DFT results

hafnon (HfSiO4), Y_Hf–V_O pair, charge 0, spin 1/2, about Cs symmetry, nucleus: O with 1 Si at 1.62 Å and 2 Hf at 2.22 to 2.24 Å, 1.62 Å from the atom with the most spin
functional: HSE06
remark: this charge is never the stable one
isotropic ¹⁷O hyperfine constant A_iso: -57.2 MHz
axial component of the ¹⁷O hyperfine tensor, (A∥ − A_iso)/2: -14.1 MHz
oxygen-17 quadrupole coupling constant (QCC): 3.66 MHz
electric field gradient asymmetry parameter: 0.84
∫(ρ↑ − ρ↓) dV over the atom's Voronoi cell: 0.088 electrons
s-projected spin magnetization within the atom's PAW sphere: 0.007 electrons

hydroxylated α-Al2O3(0001), with 15.3 bridging OH per nm², band of the antisymmetric deformation of CH3 bonded to C (mixed with the scissor of CH2 bonded to C and Ru; C-C stretch of C bonded to three C and Ru; 6 modes per cell) at the reacting site after the step Ru(dmbd)(CO)3 → Ru(dmbd)(CO)2* + CO (dmbd = 2,3-dimethylbutadiene), 1.4 nm² cell
functional: PBEsol
remark: not checked against measurements; the product may have lower forms
IR intensity per cell with the field normal to the surface: 13 km/mol